[r2SCAN meta-GGA] ZrFe4N5 in I-4, tetragonal: maximum local magnetic moment = 3.17 Bohr magnetons, magnetisation μ0M = 0.00 T, absolute DOS spin polarization at EF = 0.0 %, energy of the lowest non-ferromagnetic order relative to the ferromagnetic state = -498 meV per magnetic atom
[r2SCAN meta-GGA] MnHg7O2 in C2/m: maximum local magnetic moment = 2.97 Bohr magnetons, magnetisation μ0M = 0.00 T, absolute DOS spin polarization at EF = 0.0 %, energy of the lowest non-ferromagnetic order relative to the ferromagnetic state = -12 meV per magnetic atom